NH2/NH-terminated amorphous Si3N4 (4.3 NH2/nm², 4.3 NH/nm²), reaction [C2H3O2]* + HfCp(NMe2)3 → NMe2* + [C2H3O2]Hf(C5H5)(NMe2)2 (HfCp(NMe2)3 = (cyclopentadienyl)tris(dimethylamido)hafnium) at a full inhibitor layer of acetic acid (bound by AcOH + NH2* → C2H3O2* + NH3; 4.3 per nm²), less one molecule per cell,, 1.16 nm² supercell, gas pressure 10 Pa by transition-state theory on r2SCAN+rVV10 (remark: not checked against measurements; from a constrained structure, not a true saddle; its edge-sharing tetrahedra may be unusually reactive; one patch of a glass that a learned potential made; the slab has a lower form; with estimated vibrations) → log10 of the prefactor of the reaction from the adsorbed state in s⁻¹ at 250 °C 10.3, common logarithm of the forward reaction rate coefficient (per second, from the adsorbed state) at 250 °C -5.9
amorphous SiO2 with 4.1 OH per nm², reaction Mo(cht)(CO)3 → Mo(cht)(CO)2* + CO (Mo(cht)(CO)3 = tricarbonyl(cycloheptatriene)molybdenum) at a full inhibitor layer of butylphosphonic acid (bound by BuPO3H2 + OH* → PC4H10O3* + H2O; 3.4 per nm²), 1.45 nm² cell, gas at 10 Pa by transition-state theory on r2SCAN+rVV10 (remark: not checked against measurements; from a constrained structure, not a true saddle; one patch of a glass that a learned potential made; the slab has a lower form; with estimated vibrations) → log10 of the prefactor of the reaction from the adsorbed state in s⁻¹ at 250 °C 12.8, common logarithm of the forward reaction rate coefficient (per second, from the adsorbed state) at 250 °C -23.1
clean (110) facet of Mo, reaction Mo(NtBu)2(NMe2)2 → Mo(NtBu)2(NMe2)* + NMe2* (Mo(NtBu)2(NMe2)2 = bis(tert-butylimido)bis(dimethylamido)molybdenum) at a full inhibitor layer of bis(dimethylamino)dimethylsilane (bound by SiMe2(NMe2)2 → SiC6H17N2* + ½ H2; 2.0 per nm²), 1.54 nm² supercell, gas pressure 10 Pa by transition-state theory on r2SCAN+rVV10 (remark: not checked against measurements; a higher saddle may lie on the way; an unconfirmed saddle; the inhibitors move aside, over an unknown barrier; with estimated vibrations) → log10 of the prefactor of the reaction from the adsorbed state in s⁻¹ at 250 °C 8.5, common logarithm of the forward reaction rate coefficient (per second, from the adsorbed state) at 250 °C -23.1
OH-terminated amorphous Al2O3 (7.2 OH nm⁻²), reaction [C5H7O2]* + MoOF4 → F* + [C5H7O2]MoOF3* at a full inhibitor layer of acetylacetone (enol) (bound by Hacac + OH* → C5H7O2* + H2O; 3.6 per nm²), less one molecule per cell,, 1.11 nm² supercell, gas pressure 10 Pa by transition-state theory on r2SCAN+rVV10 (remark: not checked against measurements; one patch of a glass that a learned potential made; the slab has a lower form; with estimated vibrations) → log10 of the prefactor of the reaction from the adsorbed state in s⁻¹ at 400 °C 13.2, common logarithm of the forward reaction rate coefficient (per second, from the adsorbed state) at 400 °C 0.3
amorphous HfO2 with 6.7 OH per nm², reaction O-[C4H12NSi]* + Hf(OtBu)4 → O-Hf(OtBu)3* + [C4H12NSi]OtBu (Hf(OtBu)4 = tetrakis(tert-butoxo)hafnium) at a full inhibitor layer of bis(dimethylamino)dimethylsilane (bound by SiMe2(NMe2)2 + H* → SiC4H12N* + C2H7N; 1.7 per nm²), less one molecule per cell,, 1.19 nm² cell, gas at 10 Pa by transition-state theory on r2SCAN+rVV10 (remark: not checked against measurements; crowded by its periodic images; from a constrained structure, not a true saddle; one patch of a glass that a learned potential made; with estimated vibrations) → log10 of the prefactor of the reaction from the adsorbed state in s⁻¹ at 250 °C 9.5, common logarithm of the forward reaction rate coefficient (per second, from the adsorbed state) at 250 °C -2.2
bare W(110), reaction Mo(NtBu)2(NMe2)2 → Mo(NtBu)2(NMe2)* + NMe2* (Mo(NtBu)2(NMe2)2 = bis(tert-butylimido)bis(dimethylamido)molybdenum) at a full inhibitor layer of butylphosphonic acid (bound by BuPO3H2 → PC4H10O3* + ½ H2; 5.4 per nm²), less one molecule per cell,, 1.48 nm² cell, gas at 10 Pa by transition-state theory on r2SCAN+rVV10 (remark: not checked against measurements; from a constrained structure, not a true saddle; its electronic state is in doubt; the inhibitors move aside, over an unknown barrier; the reference layer relaxed to a lower form; with estimated vibrations) → log10 of the prefactor of the reaction from the adsorbed state in s⁻¹ at 250 °C 9.3, common logarithm of the forward reaction rate coefficient (per second, from the adsorbed state) at 250 °C -80.9
clean TiN (100) facet, reaction PhSH → SH* + C6H5* (PhSH = benzenethiol), 1.16 nm² supercell, gas pressure 10 Pa by transition-state theory on r2SCAN+rVV10 (remark: this method missed its lab check on sticking probabilities; with estimated vibrations) → log10 of the prefactor of the reaction from the adsorbed state in s⁻¹ at 250 °C 12.4, common logarithm of the forward reaction rate coefficient (per second, from the adsorbed state) at 250 °C 6.0
bare Ru(0001), reaction RuO4 → RuO4* (between the inhibitors) at a full inhibitor layer of CF3COOH (bound by CF3COOH → C2O2F3* + ½ H2; 6.3 per nm²), less one molecule per cell,, 1.57 nm² cell, gas at 10 Pa by transition-state theory on r2SCAN+rVV10 (remark: not checked against measurements; from a constrained structure, not a true saddle; the inhibitors move aside, over an unknown barrier; the top may be a constrained point on the way into the layer; with estimated vibrations) → log10 of the prefactor of the reaction from the adsorbed state in s⁻¹ at 250 °C 12.1, common logarithm of the forward reaction rate coefficient (per second, from the adsorbed state) at 250 °C 5.2